DFT results

* hexagonal Ta4C2PS (P-6m2): r2SCAN density of states within about 0.2 eV of the Fermi energy 0.340 states/eV per atom
* orthorhombic WP2, -1% isotropic strain within the (100) plane: MS2 density of states within about 0.2 eV of the Fermi energy 0.183 states/eV per atom
* cubic MgTiNi2 (Fm-3m), at the lattice parameters of MgZrNi2: PBEsol density of states within about 0.2 eV of the Fermi energy 0.896 states/eV per atom, average electron speed at the Fermi level 3.651 10⁵ m/s, largest on-site spin moment 0.000 μ_B, Drude plasma energy ħω_p averaged over directions 4.814 eV, product of resistivity and electron mean free path, averaged over directions 8.339 10⁻¹⁶ Ω m²
* orthorhombic YLaSi2 (Amm2): HSE06 density of states within about 0.2 eV of the Fermi energy 0.562 states/eV per atom, average electron speed at the Fermi level 3.665 10⁵ m/s, shear modulus (VRH average) 56.46 GPa, VRH Young's modulus 137.9 GPa, Poisson's ratio νH in the Hill approximation 0.221, speed of sound (longitudinal, polycrystalline) 5.631 km/s
* trigonal TlSnSe3 (P-31m): r2SCAN+rVV10 density of states within about 0.2 eV of the Fermi energy 0.083 states/eV per atom
* rhombohedral SrSi (R-3m): r2SCAN density of states within about 0.2 eV of the Fermi energy 0.588 states/eV per atom, average electron speed at the Fermi level 5.097 10⁵ m/s, Drude plasma energy ħω_p averaged over directions 4.186 eV, ωp (basal plane) 5.025 eV, product of resistivity and electron mean free path, averaged over directions 17.59 10⁻¹⁶ Ω m², basal-plane resistivity scaling figure of merit (ρ0λ) 12.29 10⁻¹⁶ Ω m²
* trigonal PdAuIn2 (P-3m1), +3% isotropic strain within the (0001) plane: LDA+SOC density of states within about 0.2 eV of the Fermi energy 0.420 states/eV per atom, average electron speed at the Fermi level 9.035 10⁵ m/s
* orthorhombic La2Ag4ZnIn3 (Amm2), shear strain of +6.75% between the [100] and [010] directions: r2SCAN density of states within about 0.2 eV of the Fermi energy 0.613 states/eV per atom, E_strain 10.17 meV atom⁻¹, τ 1.873 GPa